clean Cu(100), ordered monolayer of the thiol C4H10S (R-SH → RS* + ½ H2, R = butyl), packing density 3.94 molecules/nm², 1 per supercell
functional: r2SCAN+rVV10 on rev-vdW-DF2 geometries
remark: this kind of calculation missed its lab check; without the metal adatoms that real thiolates bind; such changes were mostly too negative
work-function modification Δϕ due to the coating: -1.67 eV

pristine (001) facet of monoclinic-phase HfO2, ordered monolayer of the phosphonic acid C6H7O3P (R-PO(OH)2 → RPO3H* + H*, R = phenyl, H* on a surface anion), packing density 2.53 molecules/nm², 2 per supercell
functional: BEEF-vdW on rev-vdW-DF2 geometries
remark: this kind of calculation missed its lab check; such changes were mostly too negative; protons moved, so the layer isn't quite the equation's product; includes a rearrangement of the surface
ΔΦ (vacuum level shift, no band bending): -2.23 eV

bare α-Al2O3(0001), ordered monolayer of the thiol C11H24S (R-SH → RS* + H*, R = undecyl, H* on a surface anion), 2.56 molecules per nm², 1 per cell
functional: r2SCAN+rVV10 on rev-vdW-DF2 geometries
remark: this kind of calculation missed its lab check; such changes were mostly too negative
ΔΦ (vacuum level shift, no band bending): 0.30 eV

clean W(110), ordered monolayer of the alkyne C12H5F17 (R-C≡CH → RCC* + ½ H2, R = 1H,1H,2H,2H-perfluorodecyl), packing density 3.54 molecules/nm², 1 per supercell
functional: rev-vdW-DF2
remark: this kind of calculation missed its lab check; such changes were mostly too negative
work-function modification Δϕ due to the coating: 0.57 eV

clean Mo(110), ordered monolayer of the phosphonic acid C2H7O3P (R-PO(OH)2 → RPO3H* + ½ H2, R = ethyl), packing density 4.77 molecules/nm², 1 per supercell
functional: rev-vdW-DF2
remark: this kind of calculation missed its lab check; such changes were mostly too negative
work-function modification Δϕ due to the coating: -2.77 eV

clean Ru(0001), ordered monolayer of the alcohol C18H38O (R-OH → RO* + ½ H2, R = octadecyl), packing density 3.97 molecules/nm², 1 per supercell
functional: r2SCAN+rVV10 on rev-vdW-DF2 geometries
remark: this kind of calculation missed its lab check; such changes were mostly too negative
work-function modification Δϕ due to the coating: -1.91 eV

bare anatase TiO2(101), ordered monolayer of the thiol C12H26S (R-SH → RS* + H*, R = dodecyl, H* on a surface anion), 3.45 molecules per nm², 2 per cell
functional: r2SCAN+rVV10 on rev-vdW-DF2 geometries
remark: this kind of calculation missed its lab check; such changes were mostly too negative; protons moved, so the layer isn't quite the equation's product
ΔΦ (vacuum level shift, no band bending): -1.65 eV